{"formula": "Th3YC4", "sg": "R-3m", "xc": "DFT (r2SCAN)", "heat of formation [eV/atom]": -0.36}